First-principles data

Q: What does r²SCAN+rVV10 on r²SCAN geometries give for the recoil ejection of AlF from the surface of rearranged form of amorphous Al2O3 with F, then modified (O replaced by 2 F: 1.8 per nm²) (kick along the outward normal to the group AlF as a whole, which has 1 Al-O and 3 Al-F bonds to the surface and whose Al lies 1.46 Å below the highest atom, 1.11 nm² cell at 0 K) (remark: not checked against measurements; a learned potential made the glass)?
A: The single-point removal energy of neutral AlF with no geometry optimization is 12.69 eV.

Task: estimate the rev-vdW-DF2 result for an ordered monolayer of the thiol C12H23F3S (R-SH → RS* + H*, R = 12,12,12-trifluorododecyl, H* on a surface anion) on clean GaN(10-10) surface (2.43 molecules/nm², 2 per cell) (remark: this kind of calculation missed its lab check).
Answer: ML thickness (top atom of uncoated substrate to top atom of film, leaving out H) 10.1 Å

Task: estimate the RPBE on r²SCAN geometries result for Nb diffusing by the vacancy mechanism in IrAl (Pm-3m, no. 221) (substitutional on the Al site, paired with V_Al) (remark: not checked against measurements; may not be converged with the cell's size).
Answer: vacancy–solute binding energy, positive for attraction 0.24 eV

Task: estimate the ωB97X-D3(BJ) result for the encounter complex in the gas-phase protolytic reaction of Al(C2H5)(OH)2 with H2O yielding Al(OH)3 and C2H6 (multiplicity = 1).
Answer: interatomic distance R(Al-C) for the bond cleaved during the reaction 1.96 Å, Mayer bond order (MBO) of the Al–C bond cleaved during the reaction 1.01, interatomic distance R(H-O) for the bond cleaved during the reaction 0.97 Å, Mayer bond order (MBO) of the H–O bond cleaved during the reaction 0.94, separation of the aluminum and oxygen atoms between which the reaction forms a bond 1.99 Å and Al-O Mayer bond order (bond formed by the reaction) 0.51